{"formula": "SrCuAs", "sg": "P-6m2", "case": "(11-20) surface, 4.2 Å film", "xc": "GGA-PBEsol", "ionization energy [eV]": 3.12}
{"formula": "Zn₂Cu₄Ca", "case": "(101) film, ≈8-Å-thick layer with the outermost Cu substituted by Ag, indices in the ordered crystal's lattice basis", "xc": "HSE", "density of states within about 0.2 eV of the Fermi energy [states/eV per atom]": 0.384}